[r2SCAN-D4//ωB97X-D3(BJ)] gaseous CoCp(py)⁺, quartet, cation of: (cyclopentadienyl)(pyridine)cobalt (remark: the doublet is spin-contaminated, so the true gap may differ much): E_elec(S = 1/2) − E_elec(S = 3/2) = 0.24 eV
[HSE06 hybrid DFT] clausthalite (lead selenide), H(Se) defect (remark: a further charge may be stable; this method missed its lab check): highest stable charge q = 1 e, lowest stable charge state = 0.00 e
[r2SCAN meta-GGA] alpha-quartz germania [P3121, no. 152], (H(i)–N(O)) defect complex, defect charge of 0 (remark: such values missed their lab check): initial-state ΔEB(O 1s) w.r.t. perfect crystal (one atom at r = 3.1 Å from defect center, higher-valued of 2 site types at this r) = -0.09 eV, initial-state O 1s BE shift vs. pristine bulk (one atom at 3.2 Å from the defect center, lower-valued of 2 distinct environments there) = -0.03 eV, average initial-state O 1s core-level shift (CLS, binding-energy scale) from pristine bulk for 2 atoms in the shell 3.2 Å from the defect center, higher in value of the shell's 2 environments = 0.04 eV, initial-state O 1s core-level binding-energy shift relative to the perfect crystal, averaged over 2 atoms 3.4 Å from the defect center = -0.07 eV, initial-state Ge 2p core-level binding-energy shift relative to the perfect crystal, averaged over 2 atoms 3.6 Å from the defect center = 0.10 eV
[rev-vdW-DF2 with HSE06 band edges] GaAlSb2 [P-4m2], Ir on Al's site, an ordered alloy, with the pure elements as reservoirs (remark: a lower state may be missing; not checked against measurements): midgap formation energy = 2.07 eV, energetically most favorable charge state, Fermi level halfway between VBM and CBM = 0.00 e
[r2SCAN meta-GGA] hexagonal La2O3 [P-3m1], Fe on La's site: Fe–O nearest-neighbour bond length for charge 0 = 1.90 angstrom, off-center displacement of Fe (charge state 0) = 0.77 angstrom, Fe–O nearest-neighbour bond length for charge -1 = 1.93 angstrom, off-center displacement of Fe (charge state -1) = 0.42 angstrom, Fe–O nearest-neighbour bond length for charge -2 = 1.87 angstrom, off-center displacement of Fe (charge state -2) = 1.06 angstrom
[ωB97M-V/SMD//B3LYP-D4] the aqueous cleavage of the Si-O bond of Si(OH)3-OTi(OH)3 (a cluster model of a silicate of Ti) by HF with H3O⁺, 3 further explicit waters, etchant at 1 mol/L, its parts already together, associative path (remark: this method missed its lab check; the metal has fewer neighbors than in many solids, so may react far more easily than its film; the metal may hold too few waters; forms with a further bridge, which can be much lower, were left out): gas-phase ΔEel part of the activation Gibbs energy at 25 °C = -9.4 kJ mol⁻¹, implicit solvation contribution to the free energy barrier at 25 °C = 35.6 kJ mol⁻¹, zero-point component ΔE_ZPE of the Gibbs activation energy at 25 °C = 0.7 kJ mol⁻¹, finite-temperature enthalpy correction to the Gibbs free energy barrier (without ZPVE) at 25 °C = -2.3 kJ mol⁻¹, entropic contribution (−TΔS‡) to the Gibbs free energy of activation at 25 °C = 5.2 kJ mol⁻¹
[BEEF-vdW on rev-vdW-DF2 geometries] clean Ni(111) single-crystal surface, ordered monolayer of the amine C6H7N (R-NH2 → RNH2*, R = phenyl), 2-molecule cell, 4.81 molecules/nm² (remark: not checked against measurements): grafting energy per molecule from the vapour onto the ungrafted surface (favourable when negative) = -0.31 eV, work function Φ of the uncoated substrate = 5.28 eV
[r2SCAN on PBEsol geometries] NiAl (nickel monoaluminide) [Pm-3m, no. 221], Sn randomly substituted for Al, 24% of Al sites, equivalent to 11.8 per 100 total lattice sites: approximate Ni share of the projected DOS at the Fermi level = 85 %, approximate Al share of the projected DOS at the Fermi level = 7 %, approximate Sn share of the projected DOS at the Fermi level = 8 %
[PBEsol ΔSCF on r2SCAN geometries] TiN(111)/orthorhombic Hf0.5Zr0.5O2/TiN(111) stack with 5.6 additional O atoms per nm², Zr atom (bonded to 6 O at 2.06 to 2.34 Å and 1 H at 2.27 Å; bonded to the added H; 2.8 Å into the orthorhombic Hf0.5Zr0.5O2 from the electrode's outer plane that the polarization points away from) at H on O's site (1.2 Å outside the electrode's outer plane that the polarization points away from) in a stack (remark: atoms' shifts narrowly missed their lab check; one small model of the interface; the oxide has a head-to-head domain wall; a final state screened by an electron from the metal, up to 1 eV under the poorly screened one; the oxide's binding energies are probably too high): Zr 3d binding energy relative to gas-phase ZrF4 (solid referenced to the Fermi level, gas to the vacuum level) = -9.20 eV
[r2SCAN on r2SCAN+rVV10 geometries] a-Si3N4 with 4.3 F/nm² and 4.3 NH/nm², surface Si atom (bonded to 4 N, and to O of the adsorbate; 1.5 Å below the adsorbate-free surface's top heavy atom) beside reacted acetic acid (split into C2H3O2 (on Si) and H (on N)), adsorbate coverage of 0.86 per nm² (remark: one small patch, and a learned potential made the glass; the surface is metastable, as it has a lower form; other products may be lower): Si Bader charge (ground state) = 3.09 e, Si Bader charge (core-hole state, incl. hole charge) = 2.94 e
[r2SCAN meta-GGA] Ga-Zn-O in the amorphous phase (Ga:Zn at. ratio 5:1), 13 non-hydroxyl O atoms (those within 4 Å of the defect) at interstitial H (charge -1; as a hydroxyl; nearest metals Ga at 2.4 Å, Ga at 2.5 Å, Ga at 2.6 Å, Ga at 2.6 Å and Ga at 2.9 Å) (remark: not checked against measurements; a learned potential made the glass; metals trap two of the electrons; includes a lasting rearrangement of the glass; without the cell's charged background, about 0.2 eV higher per unit of positive charge): average initial-state O 1s core-level binding energy shift relative to the same atoms in the defect-free structure = 0.07 eV
[CCSD(T)//ωB97X-D3(BJ)] TiF4 + GeH4 → TiHF3 + GeH3F (gas-phase ligand exchange) (remark: not checked against measurements; the saddle lies below the separated products; its basis overbinds saddles with such heavy atoms, so the barrier is probably too low): enthalpy of the singlet transition state relative to the separated reactants at 298 K = 137.4 kJ mol⁻¹
[HSE06-D3(BJ)//r2SCAN+rVV10] α-cristobalite SiO2(101) with 4.9 NH2 per nm², reaction N-H* + MgCp2 → N-Mg(C5H5)* + CpH (first ligand exchange), 1.63 nm² cell (remark: r2SCAN+rVV10 missed its lab check on barriers; the surface is metastable, as it has a lower form): activation energy Ea measured from the adsorbed state = 0.94 eV, transition state energy ETS referenced to the non-interacting reactants = -0.19 eV, reverse barrier (from the adsorbed state) = 0.45 eV, maximum rise in energy from any state to a later one on the full reaction and desorption profile = 0.94 eV
[rev-vdW-DF2] solid Ru(C11H17)(C7H5F6) (C11H17 has SMILES CCc1c(C)c(C)[c-](C)c1C, C7H5F6 has SMILES C=C(C=C([CH2-])C(F)(F)F)C(F)(F)F), molecular lattice, space group P21, primitive-cell Z = 2 (remark: this method missed its lab check on differences between like compounds): zero-point energy contribution to the sublimation enthalpy = -2.1 kJ mol⁻¹
[r2SCAN meta-GGA] SiC (silicon carbide) [F-43m, no. 216], substitutional Ta on the Si site at the Si-core 90° Shockley partial, Burgers vector 1/6⟨112⟩, line along ⟨110⟩, glide plane (111), core structure: glide set, with the double-period reconstruction, one defect per 12.3 Å of line: Ta nearest-neighbour distance at the dislocation core (q = +1) = 2.02 angstrom, Löwdin atomic charge of Ta at the dislocation core (defect charge state +1) = 1.27 e, distance of the lowest-energy site from the dislocation core centre, charge state +1 = 1.9 angstrom, ΔV/V (Voronoi) of its most favorable site in the clean core (q = +1) = 9.2 %
[DD-PBE0 on HSE06 geometries] zircon-type hafnium silicate, Cu(Hf) defect, charge -1, spin 1, about C2v symmetry, nucleus: O with 1 Si at 1.63 Å, 1 Cu at 1.99 Å and 1 Hf at 2.26 Å, 1.99 Å from the atom with the most spin, mean of 2 alike: ¹⁷O A_iso = -35.3 MHz, ¹⁷O dipolar hyperfine coupling T (A∥ = a_iso + 2T) = -9.46 MHz, ¹⁷O quadrupole coupling constant = 4.67 MHz, N↑ − N↓ in the atom's Voronoi cell = 0.106 electrons
[optB88-vdW//rev-vdW-DF2] transfer of SiH2 from adsorbed cyclo[C(CH2CH3)(SiH2)CHCHCHCH] to the (Co,Si)-terminated (110) face of CoSi2 to leave an adsorbed EtCp ligand (remark: the same calculation in rev-vdW-DF2 missed its lab check): forward activation barrier from the adsorbed reactant = 0.77 eV
[HSE06 + one-dimensional multiphonon theory] Si2N2O [Cmc21], Mn on Si's site, net spin 3 μB at charge 0 and 4 μB at charge -1 (remark: from an extrapolated curve; other routes probably dominate; such values missed their lab check badly, and real capture can be far faster): hole capture cross section by direct multiphonon emission at 300 K for the defect in charge state -1 = 3.2e-16 cm², hole capture cross section by direct multiphonon emission at 150 K for the defect in charge state -1 = 3.8e-16 cm², hole capture cross section by direct multiphonon emission at 450 K for the defect in charge state -1 = 4.5e-16 cm², direct multiphonon rate coefficient for hole capture at T = 300 K into the defect with initial charge q = -1 = 2.5e-09 cm³/s, thermal activation energy of σp near 300 K, hole capture by the defect in charge state -1 = 0.01 eV
[r2SCAN on HSE06 geometries] HfZrO4 [Pc], Mn on Hf's site, polar orthorhombic phase, Hf and Zr in alternate (001) planes, charge -1, spin 2, about C1 symmetry, nucleus: Mn with 6 O at 1.93 to 2.44 Å, part of the defect and with the most spin: N↑ − N↓ in the atom's Voronoi cell = 3.809 electrons
[TASK on r2SCAN geometries] wz-CdS (P6_3mc) with 2.78% Cl substitution on the S sublattice, 5.5×10²⁰ cm⁻³, periodic dopant array, charge state q = 0, cell fixed to the undoped r2SCAN+rVV10 lattice, no SOC (remark: the same calculation in HSE06 missed its lab check): absorption-edge blueshift of the pristine host in the rigid-band approximation (RBA) at equivalent electron doping = 0.967 eV, optical effective mass m*_opt from rigidly filling the undoped host's conduction band with as many electrons = 0.396 mₑ, unscreened plasma energy of the undoped host in the rigid-band approximation at the same electron concentration = 1.39 eV
[r2SCAN meta-GGA] amorphous In-Zn oxide (In:Zn = 1:1), Zn atom (bonded to 4 O; 2.61 Å from the defect) at interstitial H (charge -1; as H on metal; nearest metals In at 1.8 Å, Zn at 2.6 Å, In at 3.1 Å, Zn at 3.1 Å and Zn at 3.1 Å) (remark: such values missed their lab check; a learned potential made the glass; usually not the lowest form at this charge): QCC C_Q for Zn-67 = -23.4 MHz, quadrupole asymmetry parameter η = 0.68
[RPBE ΔSCF on r2SCAN+rVV10 geometries] uncovered (111) face of copper, O atom (bonded to C and Ti, and to Cu of the surface; one of 2 alike) of intact adsorbed Ti(OMe)4, adsorbate coverage of 1.14 per nm² (remark: its lab check passed, but had no case like this): O 1s core-level binding energy (CLBE, Fermi-level reference, aligned to one measured peak) = 531.58 eV
[r2SCAN meta-GGA] O interstitial close to the Si(001)/Si2N2O interface, 0.6 Å deep in the Si from interface 2, bonds to 2 Si at charge 0 vs. 2 Si at charge -2 (remark: one site in one model; its rebonding leaves an atom further out short of a bond; the defect moves or rebonds away from this site; the same calculation in HSE06 missed its lab check): effective correlation energy U_eff at charge state -1 = -4.15 eV
[harmonic transition-state theory on RPBE//rev-vdW-DF2] reaction AlH3(N(CH3)3)* → AlH2(N(CH3)3)* + H* on Al/Co-terminated CoAl(110) precovered with 14.3 Al per nm², simulation cell of 0.91 nm² in the surface plane (remark: the barrier may be too high, as the path starts above the reactants' lowest state; may be too fast, as any rise to the separated fragments isn't counted): log10 k_fwd (s⁻¹) at 200 °C = 8.1, log10 k_fwd (s⁻¹) at 300 °C = 9.1, log10 k_fwd (s⁻¹) at 400 °C = 9.8, reactive sticking coefficient at 300 °C (log10) = -0.7
[r2SCAN+rVV10] bare β-Ga2O3(010), surface O atom (bonded to Ga, and to C of the adsorbate; 0.1 Å below the adsorbate-free surface's top heavy atom) beside reacted hexafluorobutadiene (split into F (on Ga) and C4F5 (on Ga and O)), coverage 0.73 per nm² (remark: the surface is metastable, as it has a lower form; other products may be lower): internuclear distance of the oxygen-gallium bond = 2.10 angstrom, length of the O-C bond to the adsorbed species = 1.22 angstrom
[r2SCAN+rVV10 on r2SCAN geometries] bare Ru(0001), one impact of a neutral 5 eV Cl atom, incident along the normal, on a line that passes 0.77 Å from Ru at the top and 1.30 Å from Ru 2.0 Å below the top, slab at 0 K, at the moment of the greatest force on the projectile (remark: not checked against measurements; one trajectory, not a mean): PE vs. resting slab + distant projectile = 1.71 eV
[r2SCAN-D4/SMD//B3LYP-D4 with no outer waters] aqueous conversion of [Ce(C6H6NO6)(H2O)5] (distorted capped square antiprismatic, doublet, ligand bound by 1 amine N and 3 carboxyl O) to [Ce(C6H6NO6)(H2O)2] (trigonal prismatic, doublet, ligand bound by 1 amine N and 3 carboxyl O), balanced by liquid water; ligand, in any protonation state: nitrilotriacetate (remark: not checked against measurements; Ce's f orbital was held fixed, which can move it by several kJ/mol): ΔG⦵ at 25 °C = 10.9 kJ mol⁻¹
[r2SCAN meta-GGA] AlSc [Pm-3m, no. 221], Ir dissolved, element-rich limits at μi = μi(pure element) or where a vacancy formation energy reaches zero, other compounds neglected (remark: this method missed its lab check; may not be converged with the cell's size; this route is in doubt): equilibrium activation energy for diffusion by the Sc vacancy mechanism, relative to its most stable site (Sc-rich limit) = 4.54 eV, Q (V_Sc mechanism, equilibrium, Al-rich, from the most stable site) = 1.59 eV
[HSE06 on r2SCAN geometries] Ga-Zn-O in the amorphous phase (Ga:Zn at. ratio 2:1), O atom (bonded to 2 Ga and 1 Zn; 2.66 Å from the defect) at interstitial H (charge +1; as a hydroxyl; nearest metals Zn at 2.4 Å, Ga at 2.5 Å, Ga at 2.8 Å, Ga at 2.8 Å and Ga at 2.9 Å) (remark: such values missed their lab check; a learned potential made the glass; includes a lasting rearrangement of the glass; the sign means little, as η is near 1): ¹⁷O NMR quadrupolar coupling parameter C_Q = 5.08 MHz
[transition-state theory on r2SCAN+rVV10] clean Ge(001)-2×1, reaction P (second layer) + Ge (top layer) → P (top layer) + Ge (second layer) (direct exchange between the top two layers; the two bonded atoms swap places directly, with no adatom or vacancy to help), 2.56 nm² cell (remark: not checked against measurements; its electronic state is in doubt; the reference surface relaxed to a lower form): log10[k(300 °C)/s⁻¹] = -0.1, log10[k(400 °C)/s⁻¹] = 2.0, log10[k(500 °C)/s⁻¹] = 3.4
[r2SCAN ΔSCF] baddeleyite (zirconium dioxide), (Y(Zr)–Si(Zr)) defect complex, charge -1, atom: Si with 4 O at 1.64 to 1.70 Å, part of the defect (remark: such values missed their lab check; the frozen core may make Si's shifts 10 to 20% too large): Si 2p core-level shift with respect to Si_Zr in the 0 charge state = -0.31 eV, Si 2p initial-state CLS vs. Si_Zr (q = 0) = -0.37 eV, final-state contribution to the Si 2p core-level shift relative to Si on the Zr site in charge state 0 = 0.06 eV
[RPBE ΔSCF on r2SCAN+rVV10 geometries] clean NiSi(010) slab (Miller indices referred to the Pnma cell with b shortest), C atom (bonded to 3 H and C; one of 2 alike) of intact adsorbed ZnEt2, adsorbate coverage of 0.44 per nm² (remark: its lab check passed, but had no case like this; the thin slab distorts; the surface is metastable, as it has a lower form; at best metastable, as a reacted form is lower): C 1s core-level binding energy (CLBE, Fermi-level reference, aligned to one measured peak) = 284.11 eV